1. CuK3P2S7 [P2_1/c, #14]: r2SCAN+rVV10 electron density-of-states effective mass 2.0 m_0, N_C (300 K) 7.1e+19 cm⁻³, energy separation to the next conduction band 0.01 eV, hole mass 14 m_0, effective hole mass for density of states calculations 10 m_0, valence band effective density of states N_v at 300 K 8e+20 cm⁻³
2. Ge2MnNa2Se6 [I4/mcm, #140]: r2SCAN+rVV10 electron density-of-states effective mass 0.71 m_0, N_C (300 K) 1.5e+19 cm⁻³, energy separation to the next conduction band of the same spin 0.00 eV, hole mass 1.8 m_0, effective hole mass for density of states calculations 4.5 m_0, valence band effective density of states N_v at 300 K 2.4e+20 cm⁻³
3. As4H3O12Rb [P1, #1]: r²SCAN electron density-of-states effective mass 0.57 m_0, N_C (300 K) 1.1e+19 cm⁻³, energy separation to the next conduction band 1.28 eV, hole mass 18 m_0, effective hole mass for density of states calculations 17 m_0, valence band effective density of states N_v at 300 K 1.8e+21 cm⁻³
4. γ-SeO2 [Pmc21]: r2SCAN+rVV10 electron density-of-states effective mass 2.1 m_0, N_C (300 K) 7.6e+19 cm⁻³, energy separation to the next conduction band 0.00 eV, hole mass 4.4 m_0, effective hole mass for density of states calculations 5.5 m_0, valence band effective density of states N_v at 300 K 3.2e+20 cm⁻³